Simulation summary

Compound; Case; Method; Mean net Bader charge of Hf [e]; Mean net Bader charge of Zr [e]; Mean net Bader charge of O [e]; Mean net Bader charge of N [e]
monoclinic (P21/c) Hf0.5Zr0.5O2 with N on 3.12% of the anion sites and compensating vacancies on 1.56% of the O sites; clamped to the polar phase's (111) plane at +2% biaxial strain, in its own lowest orientation, one quasi-random Hf16Zr16O61N2 cell; r2SCAN+rVV10; 2.70; 2.67; -1.35; -1.71